compound	case	theory	remark	result
near-interfacial V_O defect with one H atom added, a-SiO2 on a-InGaZnO4, model #2	z = 5.7 Å into amorphous SiO2, with z = 0 at interface 1	hybrid DFT (HSE06)	one site in one model; the passivant doesn't stay bonded at the defect; its depth differs with its charge	net spin moment (charge state +3) 0.00 μB; length of the H atom's shortest bond, to O (charge state +3) 0.972 Å; intrinsic atomic orbital (IAO) charge of the H atom (charge state +3) 0.41 e
O vacancy near the SiO2/4H-SiC(11-20) interface	2-coordinated site (all Si) in amorphous SiO2, 4.7 Å away from interface 2	hybrid DFT (HSE06)	one site in one model	net spin moment (charge state 0) 0.00 μB; shortest distance across the vacancy, Si-Si (charge state 0) 2.43 Å